| compound | space group | functional | result |
|---|---|---|---|
| ZnCdAl₂Cl₈ | No. 1 | r2SCAN+D3(BJ) | lowest Γ-point phonon frequency excluding acoustic modes (imaginary reported as negative) 35.02 cm⁻¹ |
| Pb₂Sn₂Se₂STe | No. 8 | DD-r2SCANH | theoretical band gap 0.56 eV |